Computed values

compound, case, functional, remark, transition-state energy relative to the separately adsorbed reactants [eV]
conversion of adsorbed CH2C and adsorbed oxygen into adsorbed CHC and adsorbed OH on Ir(111), -, optB88-vdW//rev-vdW-DF2, the same calculation in rev-vdW-DF2 missed its lab check, 1.64
the reaction RhCp(CO)2* + O* → Rh(CO)2* + cyclo[CH(O)CHCHCHCH]* on Rh(111) precovered with 5.1 O per nm², 1.57 nm² cell, optB88-vdW//rev-vdW-DF2, "the same calculation in rev-vdW-DF2 missed its lab check on clean surfaces' barriers; the barrier may be too low, as DFT didn't follow the whole path; DFT didn't follow the whole path", 2.25